According to r²SCAN+U shifted to the HSE06 gap, Mn2HfSnO6 in R3 has a lowest photon energy with direct absorption coefficient α$_{dir}$ ≥ 1 μm⁻¹ of 4.11 eV, a calculated absorption onset relative to the band gap of 0.50 eV, a lowest photon energy with direct absorption coefficient α$_{dir}$ ≥ 10 μm⁻¹ of 5.05 eV, an α$_{direct}$ at λ = 589 nm of 0.00 per μm and a η$_{max}$ of an ideal 0.5 μm thick solar cell (direct transitions only) of 0.2 %.
At the r²SCAN shifted to the HSE06 gap level, ClLaNb$_{2}$O$_{7}$Rb$_{2}$ in P4/mmm shows a lowest photon energy with direct absorption coefficient α$_{dir}$ ≥ 1 μm⁻¹ of 4.16 eV, a calculated absorption onset relative to the band gap of 1.26 eV, a lowest photon energy with direct absorption coefficient α$_{dir}$ ≥ 10 μm⁻¹ of 5.10 eV, an α$_{direct}$ at λ = 589 nm of 0.00 per μm and a η$_{max}$ of an ideal 0.5 μm thick solar cell (direct transitions only) of 0.2 %.
According to r²SCAN shifted to the HSE06 gap, KAg(NO3)2 in P21/c has a lowest photon energy with direct absorption coefficient α$_{dir}$ ≥ 1 μm⁻¹ of 4.40 eV, a calculated absorption onset relative to the band gap of 0.15 eV, a lowest photon energy with direct absorption coefficient α$_{dir}$ ≥ 10 μm⁻¹ of 4.71 eV, an α$_{direct}$ at λ = 589 nm of 0.00 per μm and a η$_{max}$ of an ideal 0.5 μm thick solar cell (direct transitions only) of 0.0 %.
According to r²SCAN shifted to the HSE06 gap, BaY$_{2}$O$_{4}$ (barium yttrium oxide) in Cmcm has a lowest photon energy with direct absorption coefficient α$_{dir}$ ≥ 1 μm⁻¹ of 4.99 eV, a calculated absorption onset relative to the band gap of 0.58 eV, a lowest photon energy with direct absorption coefficient α$_{dir}$ ≥ 10 μm⁻¹ of 6.02 eV, an α$_{direct}$ at λ = 589 nm of 0.00 per μm and a η$_{max}$ of an ideal 0.5 μm thick solar cell (direct transitions only) of 0.0 %.
At the r²SCAN+U+rVV10 shifted to the HSE06 gap level, NaFe$_{2}$(SO$_{3}$)$_{2}$(OH)·H$_{2}$O in P$\bar{1}$ shows a lowest photon energy with direct absorption coefficient α$_{dir}$ ≥ 1 μm⁻¹ of 4.90 eV, a calculated absorption onset relative to the band gap of 1.41 eV, a lowest photon energy with direct absorption coefficient α$_{dir}$ ≥ 10 μm⁻¹ of 5.96 eV, an α$_{direct}$ at λ = 589 nm of 0.00 per μm and a η$_{max}$ of an ideal 0.5 μm thick solar cell (direct transitions only) of 0.0 %.
At the r²SCAN shifted to the HSE06 gap level, Ce$_{2}$Cl$_{2}$O$_{11}$Te$_{4}$ in P$\bar{1}$ shows a lowest photon energy with direct absorption coefficient α$_{dir}$ ≥ 1 μm⁻¹ of 3.03 eV, a calculated absorption onset relative to the band gap of 0.23 eV, a lowest photon energy with direct absorption coefficient α$_{dir}$ ≥ 10 μm⁻¹ of 3.25 eV, an α$_{direct}$ at λ = 589 nm of 0.00 per μm and a η$_{max}$ of an ideal 0.5 μm thick solar cell (direct transitions only) of 4.2 %.
At the r²SCAN shifted to the HSE06 gap + spin-orbit coupling level, AsBiF$_{8}$ in P2$_{1}$/m shows a lowest photon energy with direct absorption coefficient α$_{dir}$ ≥ 1 μm⁻¹ of 5.91 eV, a calculated absorption onset relative to the band gap of 0.19 eV, a lowest photon energy with direct absorption coefficient α$_{dir}$ ≥ 10 μm⁻¹ of 6.14 eV, an α$_{direct}$ at λ = 589 nm of 0.00 per μm and a η$_{max}$ of an ideal 0.5 μm thick solar cell (direct transitions only) of 0.0 %.
According to r²SCAN+rVV10 shifted to the HSE06 gap, FrS$_{8}$Y$_{5}$ in C2/m has a lowest photon energy with direct absorption coefficient α$_{dir}$ ≥ 1 μm⁻¹ of 3.37 eV, a calculated absorption onset relative to the band gap of 0.28 eV, a lowest photon energy with direct absorption coefficient α$_{dir}$ ≥ 10 μm⁻¹ of 3.86 eV, an α$_{direct}$ at λ = 589 nm of 0.00 per μm and a η$_{max}$ of an ideal 0.5 μm thick solar cell (direct transitions only) of 1.6 %.